Simulation summary

## a single Mn adatom on Rh(110)
DFT (PBEsol) results
remark: the same calculation in r2SCAN+rVV10 missed its lab check on metal adatoms
adatom adsorption energy, E_ads = E(slab+atom) − E(slab) − E(atom): -4.643 eV

## hydroxylated monoclinic HfO2(-111), with 2.3 terminal OH, 2.3 bridging OH and 2.3 H2O per nm², C atom (bonded to 3 H and N; one of 4 alike) of intact adsorbed Hf(NEtMe)4, coverage 0.76 per nm²
HSE06 ΔSCF on r2SCAN+rVV10 geometries results
remark: its lab check passed, but had no case like this; at best metastable, as a reacted form is lower; a bond of the surface opens
BE(C 1s) relative to E_vac of the surface prior to adsorption (single-line experimental calibration): 289.96 eV